Simulation summary

r2SCAN with independent particles and HSE06's gap, at 589 nm predicts that CsTl(NO3)2 in Pmm2, no. 25 (gap: HSE06, wavelength: 589, thickness: 500) has a refractive index at a wavelength of 589 nm of 1.74 and an optical birefringence at 589 nm of 0.249.
PBE with independent particles and HSE06's gap, at 589 nm predicts that potassium dichloroiodate (KICl2) in R-3m, no. 166 (gap: HSE06, wavelength: 589, thickness: 500) has a refractive index at a wavelength of 589 nm of 1.81 and an optical birefringence at 589 nm of 0.784.